First-principles data

Q: What does r²SCAN+rVV10 give for Zn2Cd2TeSe3(11-1) (space group No. 5) (top layer CdSe, then ZnSe and, on the other side, top layer Te, then CdZn)?
A: The mean surface energy γ is 0.47 J/m^2 and the mean tensile surface stress averaged over in-plane directions is 0.3 N/m.

Task: estimate the DFT (r2SCAN) result for SnPdEr(101) (space group No. 62) (top layer Er2PdSn, then PdSn).
Answer: vacuum work function 3.49 eV

Q: What does r²SCAN with HSE06 band edges give for a Tb-on-La substitution (Tb(La)) in Pd2La2O5 (space group No. 84) (defect formation energy minimized over growth conditions)?
A: The energy of formation for net charge 0 with the electron chemical potential at the VBM is 0.20 eV.

Task: estimate the r²SCAN+rVV10 result for Ca2ICl3 (space group No. 12).
Answer: ΔHf -2.53 eV atom⁻¹

Q: What does r²SCAN with HSE06 band edges give for an O-site vacancy (V(O)) in AlZn2O2N (space group No. 36) (in equilibrium with the host's decomposition products) (remark: further charges may be stable)?
A: The ΔHf (EF = E_VBM + Eg/2) is 1.63 eV.

Task: estimate the r²SCAN with HSE06 band edges result for a F-on-O substitution (F(O)) in mazorite (Ba3P2O8) (Wyckoff position 6c at (0, 0, 0.33)).
Answer: transition level (1+/1-) above Ev 4.71 eV and transition level (1+/1-) below Ec 2.29 eV

Q: What does r²SCAN with HSE06 band edges give for an As-on-Si substitution (As(Si)) in Bi2Si3O9 (space group No. 176)?
A: The E_ZPL (hole capture, initial charge -1) is 2.64 eV, the E_rel (h⁺ capture at q = -1) is 1.58 eV, the average vibrational quantum for hole capture by a center of charge -1 is 47 meV, the Huang–Rhys factor (lower bound) for hole capture in the -1 charge state is 33.6, the classical activation energy for non-radiative capture of a hole by the defect with charge -1 is 0.18 eV and the PL peak position for radiative hole capture by the -1 charge state is 1.06 eV.

Q: What does r²SCAN+rVV10 give for ZnBrCl (space group No. 25)?
A: The basal spacing of the crystal is 5.55 Å and the closest atomic contact between neighboring layers is 3.80 Å.

Q: What does r²SCAN with HSE06 band edges give for Ti on the Ag site (Ti(Ag)) in Ti4Ag2O9 (space group No. 12) (Wyckoff site 4i, x = 0.02, y = 0, z = 0.38) (remark: further charges may be stable)?
A: The 300 K emission peak width (FWHM) for capture of a VBM hole by the +2 charge state is 0.60 eV.

Task: estimate the r²SCAN+rVV10 result for ottemannite Sn2S3(001) (space group No. 62) (top layer S, then Sn).
Answer: outward relaxation of surface S atoms relative to the slab center 0.01 Å

Q: What does DFT (r2SCAN) give for Al2S3(0001) (space group No. 167) (top layer Al, then 3 S, from the bulk band edges)?
A: The VBM depth below vacuum is 7.39 eV.

Task: estimate the r²SCAN+rVV10 with HSE06 band edges result for a Li-on-Zn substitution (Li(Zn)) in Zn2TeSe (space group No. 8) (on the 2a site, fractional coordinates 0.75, 0, 0.22).
Answer: acceptor level (0/1-) above Ev 0.05 eV and acceptor level (0/1-) below Ec 2.05 eV

Q: What does r²SCAN with HSE06 band edges give for a S self-interstitial (S(i)) in Ag2TeS3 (space group No. 9) (defect formation energy minimized over growth conditions)?
A: The ΔHf (EF = E_VBM + Eg/2) is 1.15 eV.

Task: estimate the DFT (r2SCAN) result for Ti2S3 (space group C2/m).
Answer: average volume per atom 17.5 Å3/atom

Task: estimate the DFT (r2SCAN) result for the (100) surface of GeSi3 (space group P-4m2) (ending in half a plane of Si over GeSi).
Answer: mean in-plane tensile surface stress -0.3 N/m

Task: estimate the DFT (r2SCAN) result for Y3RbF10(110) (space group No. 225) (top layer F (out of 5 F), then 2 F, 2 Y, 4 F (out of 5 F) and Rb2Y2F6).
Answer: filled surface-state level above Ev 0.21 eV, unoccupied surface-state depth (Ec − Ess) 0.75 eV and mean in-plane tensile surface stress 1.0 N/m

Task: estimate the r²SCAN+U result for LuVO3 (space group Pnma).
Answer: hull distance 0.0 meV atom⁻¹ and density ρ 8.31 g/cm³

Q: What does DFT (r2SCAN) give for Gd3YO6 (space group R-3)?
A: The ΔHf is -3.74 eV atom⁻¹.

Task: estimate the DFT (r2SCAN) result for the vacancy-Mg pair (V(Ga)–Mg(Ga)) in wurtzite GaN (remark: Mg_Ga–v_Ga(-4) may not be converged; Mg_Ga–v_Ga can rearrange into a lower defect).
Answer: binding energy (positive means attraction) for (Mg(Ga)-V(Ga))[4-] from Mg(Ga)[1-] + V(Ga)[3-] -1.42 eV

Q: What does DFT (r2SCAN) give for a single scandium impurity atom in In (space group No. 139) (remark: it replaces In)?
A: The solution energy E_sol (elemental solute reference) is -1.02 eV, the ΔH_soln (at solute saturation) is 0.61 eV and the misfit volume ΔV is -12.4 Å³ per solute atom.

Task: estimate the hybrid DFT (HSE06) result for Ga vacancy in Ag2Ga2TeSe3 (space group C2).
Answer: triple donor level (3+/2+) above Ev 0.04 eV, triple donor level (3+/2+) below Ec 1.33 eV, acceptor level (0/1-) above Ev 0.49 eV, acceptor level (0/1-) below Ec 0.88 eV, double acceptor level (1-/2-) above Ev 0.64 eV and double acceptor level (1-/2-) below Ec 0.73 eV

Task: estimate the r²SCAN+U result for the (101) surface of FeSnF4 (space group P-1) (ending in F over Fe and, on the other side, ending in SnF over F).
Answer: mean surface energy γ 0.35 J/m^2 and mean tensile surface stress averaged over in-plane directions 0.1 N/m

Task: estimate the r²SCAN+rVV10 result for ZrHf2Se6 (space group No. 12).
Answer: E_exf per unit area 16.6 meV/Å^2, energy per atom required to isolate a layer from the bulk 68 meV atom⁻¹ and exfoliation energy relative to a lower-energy bulk stacking 18.8 meV/Å^2

Task: estimate the r²SCAN with HSE06 band edges result for a Li-on-Mg substitution (Li(Mg)) in triclinic Mg2B2O5 (most favourable growth environment for this defect, position 2i, (x, y, z) = (0.27, 0.63, 0.9)) (remark: further charges may be stable).
Answer: ΔHf (EF = E_VBM + Eg/2) -0.21 eV